## YNiAu (001) surface (P2_1/c), 6.8 Å thick film
DFT-LDA results
remark: doubtful: it includes the strain energy of another functional's geometry
surface energy: 1.9 J/m2

## Cd6SSe5 (010) surface (Cmmm), 16.8 Å thick film
DFT (PBEsol) results
surface energy: 0.3 J/m2

## InGa4As5 (100) surface (I-4m2), 8.1 Å thick film
hybrid DFT (HSE06) results
surface energy: 0.6 J/m2

## In4AlP5 (100) surface (I-4m2), 6.1 Å thick film
DFT (PBEsol) results
surface energy: 0.8 J/m2

## Sr2CuCrO3S (P4/nmm), (100) surface, 7.7 Å film
hybrid DFT (HSE06) results
surface energy: 0.9 J/m2

## Pt2AuAg8 (001) surface (C2/m), 6.1 Å thick film
hybrid DFT (HSE06) results
remark: doubtful: it includes the strain energy of another functional's geometry
surface energy: 1.3 J/m2

## Ta2IrAl3 (P63/mmc), (10-10) surface, 4.4 Å film
r²SCAN+D3(BJ)-ATM+SOC results
remark: doubtful: it includes the strain energy of another functional's geometry
surface energy: 2.5 J/m2

## LaRuIn (10-10) surface (P-62m), 19.3 Å thick film
HISS results
remark: doubtful: it includes the strain energy of another functional's geometry
surface energy: 0.9 J/m2

## Mg2Sc2Ag3 (0001) surface (R-3m), 14.2 Å thick film
vdW-DF results
remark: doubtful: it includes the strain energy of another functional's geometry
surface energy: 0.7 J/m2

## Ti4Fe (I4/m), (101) surface, 11.0 Å film
hybrid DFT (HSE06) results
remark: doubtful: it includes the strain energy of another functional's geometry
surface energy: 2.4 J/m2

## RbSr2TaO5 (010) surface (Immm), 9.4 Å thick film
SevenNet-0 (machine-learned potential) results
surface energy: 1.0 J/m2

## Eu2PBr (10-10) surface (R-3m), 7.3 Å thick film
DFT (PBEsol) results
surface energy: 0.8 J/m2